According to r2SCAN-D4//PBE0-D3(BJ), the gas-phase reaction TiCl3(OSiMe3) → TiCl3 + OSiMe3 (remark: not checked against measurements) has a bond dissociation enthalpy at 298 K of 476.4 kJ/mol.
According to HSE06 hybrid DFT, a Ga atom (bonded to 3 N at 1.87 to 1.89 Å; 1.0 Å into the GaN from the interface at the Ga face (0001) of GaN) in a stack of SiO2 on the polar faces of GaN (remark: one small model of the interface) has an intrinsic-atomic-orbital (IAO) charge of Ga (ground state) of 0.97 e.
According to LAK with a full core hole on r2SCAN geometries, the O atom (of those within 4 Å) whose 1s level changes most at an O vacancy (charge 0) in amorphous In-Ga-Zn-O (In:Ga:Zn = 1:3:2) (remark: such values missed their lab check; a learned potential made the glass) has an onset of the O K-edge absorption (where the cross-section reaches 0.25 Mb, with 1 eV broadening, calibrated to ZnO's measured peak, mean over 16 sites) of 532.27 eV, an onset of the O K-edge absorption (where the cross-section reaches 0.25 Mb, with 1 eV broadening, calibrated to ZnO's measured peak, lowest of 16 sites) of 531.41 eV, an onset of the O K-edge absorption (where the cross-section reaches 0.25 Mb, with 1 eV broadening, calibrated to ZnO's measured peak, highest of 16 sites) of 532.90 eV, a scatter (1σ) of the onset of the O K-edge absorption (over 16 sites) of 0.41 eV, an onset of the O K-edge absorption (where the cross-section reaches 0.25 Mb, with 1 eV broadening, calibrated to ZnO's measured peak, mean over the 4 sites where it's bonded to 2 Ga and 1 Zn) of 532.61 eV and an onset of the O K-edge absorption (where the cross-section reaches 0.25 Mb, with 1 eV broadening, calibrated to ZnO's measured peak, mean over the 3 sites where it's bonded to 1 Ga and 3 Zn) of 532.01 eV.
At the GGA-PBEsol level, the coincidence interface of Mo(110) with TiN(001) (12:10 surface unit cells, twist angle 26.2°, in-plane strain in TiN of -1.9% and -4.1%) (remark: not checked against measurements; an idealized interface; the partner is strained, as a thick film wouldn't be) shows a work of cleaving inside the Mo, leaving its interfacial layer attached of 5.21 J/m².
At the PBEsol on r2SCAN+rVV10 geometries level, a shorted FeCAP made of (001)-oriented Pca21 HfO₂ and (111)-oriented, vanadium-terminated VN electrodes (8 cation layers, rock-salt VN strained to match the film, abrupt interfaces, single domain, polarization referenced to cubic fluorite) (remark: the same calculation in HSE06 missed its lab check) shows an electron barrier (interface that the polarization points away from) of 1.29 eV, an electron barrier (interface that the polarization points toward) of 1.61 eV, a hole barrier (interface that the polarization points away from) of 3.12 eV and a hole barrier (interface that the polarization points toward) of 2.80 eV.
According to LC-ωPBE-D3(BJ)/SMD//B3LYP-D4, HF-induced Si–N bond scission at the SiF₂-NH unit of the silicon nitride model ring SiF₂NH(SiH₂NH)₂ in water (3 additional explicit H₂O, etchant at 1 mol L⁻¹, alternative pathway (associative) rather than the lowest found) (remark: this method missed its lab check; ωB97M-V's Si-N barriers are far below those from measured etch rates) has a Gibbs energy barrier at 25 °C (largest rise from the reactants or any minimum reached first) of 58.9 kJ/mol.
According to HSE06 hybrid DFT, interstitial O atom in the vicinity of the a-HfO₂/a-InGaZnO₄ interface (1.8 Å into the amorphous HfO2 from interface 1, bonded to 3 Hf at charge +2, bonded to 1 Ga + 2 Hf + 1 In at charge -2) (remark: one site in one model; the defect moves or rebonds away from this site) has a net spin moment (charge state -1) of 1 μB, a length of the O atom's shortest bond, to Hf (charge state -1) of 2.068 Å, an intrinsic atomic orbital (IAO) charge of the O atom (charge state -1) of -0.81 e and a largest Hirshfeld spin of one atom, on O (charge state -1) of 0.50 μB.
According to DFT-LDA, polar Pca2₁ ZrO₂ containing Nd on 6.25% of cation sites together with compensating O-site vacancies on 1.56% of O sites (unstressed, one Zr₃₀Nd₂O₆₃ SQS, uniform polarization inversion, SA-type oxygen displacement across the cation planes, Pbcm structure on the path) (remark: not checked against measurements) has a switching barrier of 126.1 meV per formula unit, an energy of the reversed state relative to the start, with the dopants left in place of 3.6 meV per formula unit and a spontaneous polarization (half the charge switched along c) of 66.0 μC/cm².
According to r2SCAN meta-GGA, bcc Mo asymmetric Σ75 (3 -4 0)/(2 -11 10) GB, 52.2° misorientation, with interstitial O (142 sites prescreened with a machine-learned potential, this one at rank 11 from the most stable, 0.67 solute atoms per square nanometre) (remark: not checked against measurements) has a segregation energy from its most stable site in bulk Mo (negative if bound) of -2.22 eV.
At the r2SCAN meta-GGA level, a Ga atom (bonded to 4 O at 1.82 to 1.90 Å) in amorphous In-Ga-Zn-O (In:Ga:Zn = 4:2:3) (defect-free, melt-quenched sample 6) (remark: such values missed their lab check; a learned potential made the glass; the sign means little, as η is near 1) shows a quadrupole coupling C_Q of ⁷¹Ga of -12.5 MHz and a field-gradient asymmetry η of 0.91.
At the r2SCAN+rVV10 level, a substrate-free ultrathin film of anatase-type TiO₂ (parent space group I41/amd, (100) orientation, 8 cation layers) (2 adsorbed NH₃ per face in a 2×1 cell (72 Å²)) (remark: not checked against measurements) shows a mean bond length in cation layer 1 (counted from the surface, mean of both faces) of 1.917 Å, a mean bond length in cation layer 2 (counted from the surface, mean of both faces) of 1.952 Å, a mean bond length in cation layer 3 (counted from the surface, mean of both faces) of 1.940 Å and a mean bond length in cation layer 4 (counted from the surface, mean of both faces) of 1.946 Å.
According to HSE06 ΔSCF on r2SCAN geometries, Hg on the In site (Hg_{In}) in bixbyite In₂O₃ [Ia-3] (charge +1, on the In site with 6 O at 2.13 to 2.23 Å, atom: In with 6 O at 2.11 to 2.27 Å, 3.4 Å from the defect) (remark: such values missed their lab check, which had only other elements) has a core-level In 3d binding-energy shift (relative to the same site in the perfect crystal) of 0.52 eV and a core-level In 3d binding-energy shift (relative to the mean over In's sites in the perfect crystal) of 0.53 eV.
According to r2SCAN+rVV10, a ZrO₂(001) thin-film capacitor (monoclinic P21/c phase, Ru(0001) electrodes, short-circuited) (8 cation planes thick, clamped to the polar phase's lattice, twofold axis a along the polar phase's long axis, hcp Ru strained to fit the film, abrupt single-domain model) (remark: not checked against measurements; the electrode is strained by up to 5.5%) has an out-of-plane electric field in the film (magnitude) of 0.0 MV/cm.
At the B3LYP-D4/C-PCM with 12 explicit outer waters level, [Si(OH)₃(H₂O)₂]⁺(aq) (trig. bipyramidal, 2S + 1 = 1) shows a mean bond length from Si to hydroxide of 1.654 Å, a mean bond length from Si to water of 1.867 Å, a mean number of hydrogen bonds donated to the outer waters of 6.7 and a mean number of hydrogen bonds accepted from the outer waters of 3.3.
According to r2SCAN ΔSCF on r2SCAN+rVV10 geometries, an F atom (in C2H5F4W; bonded to W) of the adsorbed product of the step O-WF5* + BEt3 → O-WEtF4* + BEt2F (earlier: WF6 binds at O-H and loses F as HF) on α-cristobalite SiO2(101) with 4.9 single silanols per nm² (coverage 0.61 per nm²) (remark: not checked against measurements; the product may have lower forms) has an initial-state part of the F 1s shift (relative to F bonded to W in gaseous WF6) of -0.47 eV.
According to PBE0-D3(BJ)/SMD//B3LYP-D4 with no outer waters and a literature proton hydration energy, the formation of neutral [Ag(C₃H₄N₂)(OH)] plus H₂O and H⁺ from the [Ag(C₃H₄N₂)(H₂O)₂]⁺ cation in water (ligand, in any protonation state: imidazole) (remark: the same calculation in ωB97M-V/SMD missed its lab check; the method's mean absolute error on like measurements is 4.1 log units) has a pKa at 25 °C of 9.9.